Computed values

formula & symmetry & functional & calculated density [g cm⁻³] & mean NN distance [Å] & cell length a [Å] & average distance from the Rh site to its 8 nearest neighbors [Å] \\
\hline
Mn₄CoRh₇Al₄ & P4̄3m, #215 & DFT (PBEsol) & 8.842 & 2.543 & 5.924 & 2.570 \\